Calculated properties

When a (010) slab of Ga$_{2}$InP$_{2}$Sb (Cm, no. 8) (8.2 Å film) is calculated with SCAN+rVV10, the ionization potential (IP) is 5.27 eV.
When a film with its surfaces parallel to the (010) planes of CdTlSb (about 10 Å thick, with In for the outermost Tl) is calculated with HISS+SOC, the ionization potential (IP) is 4.28 eV.
When a (11-20) slab of BiK$_{2}$Rb (P-6m2, no. 187) (15.4 Å film) is calculated with hybrid DFT (HSE06), the ionization potential (IP) is 2.70 eV.
We ran PBEsol+D3(BJ) on a (100) slab of AlSb (P4$_{2}$/mnm, no. 136) (11.2 Å film) and found that its ionization potential (IP) is 4.87 eV. Experimentally, AlSb (phase not stated) has an ionisation energy of 5.22 eV (photothreshold).
We ran DFT-LDA on a (100) slab of Ga$_{6}$PAs$_{5}$ (C2, no. 5) (6.0 Å film) and found that its ionization potential (IP) is 5.19 eV.
When a (010) slab of HgSbTeI (Cm, no. 8) (8.5 Å film) is calculated with rVV10, the ionization potential (IP) is 5.16 eV.
When the (010) surface of BaO3 (Aea2) (7.1 Å film) is calculated with r²SCAN+D3(BJ), the ionization potential (IP) is 4.60 eV.
We ran hybrid DFT (HSE06) on a (11-20) slab of Ga$_{3}$InP$_{3}$Sb (P3m1, no. 156) (8.1 Å film) and found that its ionization potential (IP) is 5.38 eV.